Computed values

Compound  Symmetry  Theory  Remark  Stiffness matrix element C11 [GPa]  Stiffness matrix element C12 [GPa]  Stiffness matrix element C13 [GPa]  Stiffness matrix element C33 [GPa]  Stiffness matrix element C44 [GPa]
Mg4Sb2Se  P4/mmm  DFT-LDA  doubtful: the cell is unstable against strain in DFT  100.8  15.75  18.06  112.3  19.54